Simulation summary

At the r2SCAN+rVV10 shifted to the HSE06 gap level, C13H20Br2N4Ni (P-1) shows a n (λ = 589 nm, E at 32° to b) of 1.66, a n (λ = 589 nm, E at 46° to c) of 1.73 and an index of refraction at 34° to the a-axis for a wavelength of 589 nm of 1.77.
According to r2SCAN shifted to the HSE06 gap, LiO8TbW2 (P2/c) has an index of refraction along b at a wavelength of 589 nm of 2.08, a refractive index nearly perpendicular to (100) at a wavelength of 589 nm of 2.10 and a n (λ = 589 nm, E at 10° to c) of 2.19.
According to r2SCAN shifted to the HSE06 gap, Ba4ZnTiTa2O12 (P4/mmm) has a RI at 589 nm (polarization ⊥ c) of 2.20 and a refractive index along the c axis at 589 nm of 2.21.
According to r2SCAN shifted to the HSE06 gap, CuLuOS (P4/nmm) has a RI at 589 nm (polarization ⊥ c) of 2.70 and a refractive index along the c axis at 589 nm of 2.56.
At the r2SCAN shifted to the HSE06 gap level, F8PaRb2Tl (I-4m2) shows a RI at 589 nm (polarization ⊥ c) of 1.60 and a refractive index along the c axis at 589 nm of 1.61.
According to r2SCAN+rVV10 shifted to the HSE06 gap, C20H13IO2S (P-1) has an index of refraction at 32° to the a-axis for a wavelength of 589 nm of 1.78, a n (λ = 589 nm, E at 19° to c) of 2.00 and a n (λ = 589 nm, E at 48° to b) of 2.17.
At the r2SCAN shifted to the HSE06 gap level, holmium aluminate (Pnma) shows a refractive index n_a at 589 nm of 1.92, an index of refraction along b at a wavelength of 589 nm of 1.90 and a refractive index along the c axis at 589 nm of 1.93.
At the r2SCAN shifted to the HSE06 gap level, CuF12K6 (R-3) shows a RI at 589 nm (polarization ⊥ c) of 1.48 and a refractive index along the c axis at 589 nm of 1.50.
According to r2SCAN+rVV10 shifted to the HSE06 gap, C12H8N2O9P2VZn2 (P-1) has an index of refraction at 33° to the a-axis for a wavelength of 589 nm of 1.57, a n (λ = 589 nm, E at 33° to c) of 1.87 and a n (λ = 589 nm, E at 46° to b) of 1.96.
At the r2SCAN+U shifted to the HSE06 gap level, CaFeLaO4 (C222_1) shows a refractive index n_a at 589 nm of 2.17, an index of refraction along b at a wavelength of 589 nm of 2.16 and a refractive index along the c axis at 589 nm of 2.16.
At the r2SCAN+rVV10 shifted to the HSE06 gap level, Sb16Se21S3 (P-1) shows an index of refraction at 589 nm for light polarized perpendicular to the ab-plane of 4.25, a n (λ = 589 nm, E at 34° to b) of 5.31 and an index of refraction at 55° to the a-axis for a wavelength of 589 nm of 5.76.
At the r2SCAN+rVV10 shifted to the HSE06 gap level, Cl2Gd2Ge (P-3m1) shows a RI at 589 nm (polarization ⊥ c) of 2.06 and a refractive index along the c axis at 589 nm of 3.24.
According to r2SCAN shifted to the HSE06 gap with spin–orbit coupling, LiTe2TlZn (C2/m) has a refractive index n_a at 589 nm of 3.41, an index of refraction along b at a wavelength of 589 nm of 3.79 and an index of refraction at 589 nm for light polarized perpendicular to the ab-plane of 3.89.
At the r2SCAN shifted to the HSE06 gap level, Ag6F8Zn (R-3) shows a RI at 589 nm (polarization ⊥ c) of 1.89 and a refractive index along the c axis at 589 nm of 1.95.
According to r2SCAN+rVV10 shifted to the HSE06 gap, Au2CaGeS4 (I222) has a refractive index n_a at 589 nm of 2.79, an index of refraction along b at a wavelength of 589 nm of 2.70 and a refractive index along the c axis at 589 nm of 2.68.
At the r2SCAN+U shifted to the HSE06 gap level, Mn2NpO8U (Cmmm) shows a refractive index n_a at 589 nm of 2.70, an index of refraction along b at a wavelength of 589 nm of 1.46 and a refractive index along the c axis at 589 nm of 3.24.
At the r2SCAN shifted to the HSE06 gap level, Ag3F6Sc (P6_322) shows a RI at 589 nm (polarization ⊥ c) of 1.66 and a refractive index along the c axis at 589 nm of 1.65.
Experiment gives SrI2 (Pbca) a refractive index of 2.05 (at 435 nm, Eu-doped). According to r2SCAN shifted to the HSE06 gap with spin–orbit coupling, SrI2 (Pbca) has a refractive index n_a at 589 nm of 2.02, an index of refraction along b at a wavelength of 589 nm of 2.02 and a refractive index along the c axis at 589 nm of 2.03.
At the r2SCAN+rVV10 shifted to the HSE06 gap level, CsLiSe2Sn (C2/m) shows an index of refraction at 36° to the a-axis for a wavelength of 589 nm of 2.38, an index of refraction along b at a wavelength of 589 nm of 2.54 and a n (λ = 589 nm, E at 32° to c) of 2.56.
At the r2SCAN shifted to the HSE06 gap level, Cd2CsGe2Rb3 (Pm) shows a n (λ = 589 nm, E at 21° to c) of 2.78, an index of refraction at 38° to the a-axis for a wavelength of 589 nm of 3.72 and an index of refraction along b at a wavelength of 589 nm of 4.27.
According to r2SCAN shifted to the HSE06 gap, BaSi2P2 (P42mc) has a RI at 589 nm (polarization ⊥ c) of 3.85 and a refractive index along the c axis at 589 nm of 3.59.
According to r2SCAN shifted to the HSE06 gap, O2SSbY (P2_1/m) has an index of refraction at 38° to the a-axis for a wavelength of 589 nm of 2.41, an index of refraction along b at a wavelength of 589 nm of 2.49 and a n (λ = 589 nm, E at 23° to c) of 2.63.
According to r2SCAN shifted to the HSE06 gap, Ag2S2Se2SiSr (C2) has an index of refraction along b at a wavelength of 589 nm of 2.52, a refractive index at 589 nm normal to the bc plane of 2.67 and a refractive index along the c axis at 589 nm of 2.73.
According to r2SCAN shifted to the HSE06 gap, CuFNaO4S (C2/c) has an index of refraction at 8° to the a-axis for a wavelength of 589 nm of 1.56, an index of refraction along b at a wavelength of 589 nm of 1.67 and a RI at 589 nm (close to the ab-plane normal) of 1.68.